{"compound": "SmHoNCl3", "space_group": "C2/m", "method": "r²SCAN+rVV10", "volume [Å³/atom]": 22.7}
{"compound": "SrMgSn3", "space_group": "I-4m2", "method": "r²SCAN", "CIE 1976 lightness": 81, "CIELAB a*": -3, "CIE 1976 b* coordinate": -4, "CIELAB chroma C*": 5}